{"formula": "non-crystalline InGaZnO4", "case": "O atom (bonded to 1 In, 1 Ga and 1 Zn; 3.11 Å from the defect) at interstitial H (charge -1; as H on metal; nearest metals In at 1.8 Å, In at 1.9 Å, Ga at 3.1 Å, Ga at 3.2 Å and Zn at 3.4 Å)", "xc": "HSE06 on r2SCAN geometries", "remark": "such values missed their lab check; a learned potential made the glass; usually not the lowest form at this charge; includes a lasting rearrangement of the glass", "NQCC C_Q for ¹⁷O [MHz]": 5.23}
{"formula": "amorphous multicomponent oxide with In, Ga and Zn cations in a mole ratio of 1:1:2", "case": "O atom (bonded to 3 In and 1 Zn; to 2 In and 2 Zn without the defect; 2.97 Å from the defect) at an O vacancy (charge 0; the missing O was bonded to 1 In, 1 Ga and 2 Zn; nearest metals Ga at 1.7 Å, Zn at 1.7 Å, In at 1.8 Å, Zn at 2.3 Å and In at 3.4 Å)", "xc": "LAK on r2SCAN geometries", "remark": "such values missed their lab check; a learned potential made the glass", "NQCC C_Q for ¹⁷O [MHz]": 2.29}
{"formula": "amorphous multicomponent oxide with In, Ga and Zn cations in a mole ratio of 2:3:1", "case": "O atom (bonded to 1 In and 2 Ga; 3.28 Å from the defect) at interstitial H (charge +1; as a hydroxyl; nearest metals Ga at 2.4 Å, Ga at 2.5 Å, Ga at 2.8 Å, Ga at 2.8 Å and In at 3.2 Å)", "xc": "r²SCAN", "remark": "such values missed their lab check; a learned potential made the glass", "NQCC C_Q for ¹⁷O [MHz]": 5.06, "quadrupolar asymmetry": 0.45}
{"formula": "amorphous InGaO_x (In/Ga = 3/1)", "case": "O atom (bonded to 3 In; 2.55 Å from the defect) at an O vacancy holding one H (charge -1; as H on metal; the missing O was bonded to 3 In and 1 Ga; nearest metals Ga at 1.3 Å, In at 1.7 Å, In at 2.6 Å, In at 2.6 Å and In at 3.7 Å)", "xc": "r²SCAN", "remark": "such values missed their lab check; a learned potential made the glass; metals trap two of the electrons, and in HSE06 such forms are almost never as stable as charge +1", "NQCC C_Q for ¹⁷O [MHz]": 5.87, "quadrupolar asymmetry": 0.16}
{"formula": "amorphous multicomponent oxide with In, Ga and Zn cations in a mole ratio of 4:2:3", "case": "O atom (bonded to 2 In and 2 Zn; 3.13 Å from the defect) at an O vacancy holding one H (charge +1; as H on metal; the missing O was bonded to 2 In and 1 Ga; nearest metals Ga at 1.7 Å, In at 2.2 Å, In at 2.3 Å, Zn at 2.7 Å and Zn at 3.5 Å)", "xc": "r²SCAN", "remark": "such values missed their lab check; a learned potential made the glass", "NQCC C_Q for ¹⁷O [MHz]": -2.06, "quadrupolar asymmetry": 0.56}
{"formula": "amorphous multicomponent oxide with In, Ga and Zn cations in a mole ratio of 2:1:2", "case": "O atom (bonded to 3 In at 2.05 to 2.10 Å), defect-free, melt-quenched sample 3", "xc": "LAK on r2SCAN geometries", "remark": "such values missed their lab check; a learned potential made the glass", "NQCC C_Q for ¹⁷O [MHz]": 6.20}
{"formula": "non-crystalline Ga2O3", "case": "O atom (bonded to 3 Ga at 1.78 to 1.93 Å), defect-free, melt-quenched sample 2", "xc": "r²SCAN", "remark": "such values missed their lab check; a learned potential made the glass", "NQCC C_Q for ¹⁷O [MHz]": 5.27, "quadrupolar asymmetry": 0.51}
{"formula": "amorphous multicomponent oxide with In, Ga and Zn cations in a mole ratio of 1:3:2", "case": "O atom (bonded to 2 Ga and 1 Zn; 3.51 Å from the defect) at interstitial H (charge -1; as a hydroxyl; nearest metals Ga at 2.3 Å, Zn at 2.5 Å, Ga at 2.8 Å, Zn at 2.8 Å and Ga at 2.9 Å)", "xc": "LAK on r2SCAN geometries", "remark": "such values missed their lab check; a learned potential made the glass; metals trap two of the electrons, and in HSE06 such forms are almost never as stable as charge +1", "NQCC C_Q for ¹⁷O [MHz]": 5.17}
{"formula": "amorphous multicomponent oxide with In, Ga and Zn cations in a mole ratio of 3:1:2", "case": "O atom (bonded to 2 In, 1 Ga and 1 Zn; to 1 In, 1 Ga and 1 Zn without the defect; 3.99 Å from the defect) at an O vacancy holding two H (charge +2; as one H on metal and a hydroxyl; the missing O was bonded to 1 In, 1 Ga and 2 Zn; nearest metals Zn at 1.7 Å, Ga at 2.0 Å, Zn at 2.1 Å, In at 3.0 Å and Ga at 3.4 Å)", "xc": "LAK on r2SCAN geometries", "remark": "such values missed their lab check; a learned potential made the glass; includes a lasting rearrangement of the glass", "NQCC C_Q for ¹⁷O [MHz]": 3.97}
{"formula": "amorphous In-Ga-Zn oxide (In:Ga:Zn = 2:1:3)", "case": "O atom (bonded to 2 In and 1 Zn; 3.88 Å from the defect) at interstitial H (charge -1; as a hydroxyl; nearest metals Zn at 2.3 Å, Zn at 2.4 Å, Zn at 2.5 Å, In at 2.5 Å and Zn at 2.7 Å)", "xc": "r²SCAN", "remark": "such values missed their lab check; a learned potential made the glass; it may ionize in a larger cell; metals trap two of the electrons, and in HSE06 such forms are almost never as stable as charge +1; includes a lasting rearrangement of the glass", "NQCC C_Q for ¹⁷O [MHz]": 5.61, "quadrupolar asymmetry": 0.33}
{"formula": "amorphous multicomponent oxide with In, Ga and Zn cations in a mole ratio of 1:2:1", "case": "O atom (bonded to 2 Ga and 1 Zn; 3.28 Å from the defect) at an O vacancy (charge +2; the missing O was bonded to 2 Ga and 1 Zn; nearest metals Zn at 2.2 Å, Ga at 2.3 Å, Ga at 2.3 Å, Ga at 3.0 Å and Ga at 3.2 Å)", "xc": "HSE06 on r2SCAN geometries", "remark": "such values missed their lab check; a learned potential made the glass", "NQCC C_Q for ¹⁷O [MHz]": 5.22}
{"formula": "amorphous multicomponent oxide with In, Ga and Zn cations in a mole ratio of 3:1:1", "case": "O atom (bonded to 2 In and 2 Ga; 3.98 Å from the defect) at interstitial H (charge -1; as a hydroxyl; nearest metals In at 2.7 Å, In at 2.7 Å, In at 2.9 Å, In at 3.0 Å and Ga at 3.0 Å)", "xc": "HSE06 on r2SCAN geometries", "remark": "such values missed their lab check; a learned potential made the glass; metals trap two of the electrons, and in HSE06 such forms are almost never as stable as charge +1", "NQCC C_Q for ¹⁷O [MHz]": 2.98}
{"formula": "non-crystalline In2O3", "case": "O atom (bonded to 4 In at 2.14 to 2.23 Å), defect-free, melt-quenched sample 4", "xc": "r²SCAN", "remark": "such values missed their lab check; a learned potential made the glass", "NQCC C_Q for ¹⁷O [MHz]": -1.65, "quadrupolar asymmetry": 0.55}
{"formula": "amorphous GaZnO_x (Ga/Zn = 1/5)", "case": "O atom (bonded to 1 Ga and 2 Zn; 2.86 Å from the defect) at an O vacancy holding one H (charge +1; as H on metal; the missing O was bonded to 1 Ga and 2 Zn; nearest metals Ga at 1.9 Å, Zn at 2.0 Å, Zn at 2.6 Å, Zn at 2.8 Å and Zn at 2.9 Å)", "xc": "LAK on r2SCAN geometries", "remark": "such values missed their lab check; a learned potential made the glass; includes a lasting rearrangement of the glass", "NQCC C_Q for ¹⁷O [MHz]": 3.48}
{"formula": "amorphous Ga-Zn oxide (Ga:Zn = 5:1)", "case": "O atom (bonded to 2 Ga and 1 Zn at 1.84 to 2.03 Å) (the higher in coupling of 2 such), defect-free, quenched sample 2", "xc": "r2SCAN with semicore states", "remark": "such values missed their lab check; a learned potential made the glass; the sign means little, as η is near 1", "NQCC C_Q for ¹⁷O [MHz]": 2.32}
{"formula": "amorphous multicomponent oxide with In, Ga and Zn cations in a mole ratio of 10:1:1", "case": "O atom (bonded to 3 In and 1 Ga; 2.72 Å from the defect) at interstitial H (charge -1; as a hydroxyl; nearest metals In at 2.6 Å, Ga at 2.6 Å, Ga at 2.8 Å, In at 2.8 Å and In at 3.1 Å)", "xc": "r²SCAN", "remark": "such values missed their lab check; a learned potential made the glass; it may ionize in a larger cell; metals trap two of the electrons, and in HSE06 such forms are almost never as stable as charge +1; includes a lasting rearrangement of the glass", "NQCC C_Q for ¹⁷O [MHz]": -2.49, "quadrupolar asymmetry": 0.68}